Simulation summary

KTl2InCl6 (R-3, rhombohedral) by r2SCAN+rVV10 -> potassium electric field gradient (Vzz) 1.60 ×10²¹ V/m², asymmetry parameter of the electric field gradient at K 0.00, magnitude of CQ(K) 2.33 MHz, highest ν_NQR(K) 1.17 MHz, thallium electric field gradient (Vzz) 2.88 ×10²¹ V/m², asymmetry parameter of the electric field gradient at Tl 0.00
Ca3CuAl3Si2 (P-62m, hexagonal) by DFT-r2SCAN -> occupation n_3d per Cu atom 9.7, centre of gravity of the occupied Cu 3d states with respect to the Fermi energy -3.51 eV, occupation n_3p per Al atom 2.5, centre of gravity of the occupied Al 3p states with respect to the Fermi energy -3.14 eV, occupation n_3p per Si atom 3.6, centre of gravity of the occupied Si 3p states with respect to the Fermi energy -2.40 eV